We ran BEEF-vdW on Zr₈Mo (I4/mmm) and found that its calculated E_gap is 0.00 eV.

We ran DFT (r2SCAN) on HFeOSe (Pm) (-3% biaxial strain in the (010) plane) (remark: doubtful) and found that its spin polarization ratio near the Fermi energy is 13.06 %.

When Li₃MgRh₄Zn₄ (Cm) is calculated with DFT-PBEsol, the enthalpy of formation is -0.26 eV per atom.

We ran HISS on Co2Ag2Ir3 (Cm) and found that its magnetic moment is 0.87 Bohr magnetons per atom.

When alpha-Fe (-1.6% uniaxial deformation along [111]) is calculated with MVS, the near-Fermi-level density of states (DOS, window half-width ≈ 0.2 eV) is 0.618 states/eV per atom, the Fermi velocity averaged over the Fermi surface is 5.043 10⁵ m/s, the spin polarization ratio near the Fermi energy is -62.89 % and the largest atomic spin magnetic moment is 2.665 Bohr magnetons. Experimentally, unstrained Fe (Im-3m) has an ordered moment of 2.18 μB (for Fe, net of 3d and 4s parts, neutron diffraction).

We ran PBEsol+DMFT on C₁₀H₁₂Br₂CuN₄O₂ (P-1) (under 1 GPa) and found that its calculated E_gap is 0.00 eV.

When CrTi₂HfC₂N₂ (Cm) (Cm configuration, 54% heteroatomic pairs) is calculated with PBEsol+DMFT, the long-time d-shell moment in the paramagnet (maximum over sites) is 2.067 Bohr magnetons and the highest instantaneous on-site magnetic moment of the d electrons is 2.618 Bohr magnetons.

We ran HSEsol on Sc₄CP₂ (I4/mmm) and found that its V/N is 17.3 Å³/atom.

We ran hybrid DFT (HSE06) on NpSn3 (P4/mmm) (+1.5% biaxial strain in the (100) plane) and found that its magnetic moment is 0.00 Bohr magnetons per atom.

When Co₂Cu₃In₅ (P3m1) is calculated with AM05 (remark: doubtful), the near-Fermi-level density of states (DOS, window half-width ≈ 0.2 eV) is 0.621 states/eV per atom.

We ran mBEEF on MnCu₂SO₆ (R3) (remark: doubtful: it includes the strain energy of another functional's geometry) and found that its enthalpy of formation is -0.94 eV per atom.

When SeO2 (Pmc21) (-1% biaxial strain in the (010) plane) is calculated with CHGNet 0.3.0+D3(BJ) (machine-learned potential) (remark: doubtful: it relaxed to a cell whose proportions differ from the given one's by over 8%), the ΔE vs. the undeformed cell is 0.411 meV per atom and the mean biaxial stress (tension positive) is -0.588 GPa.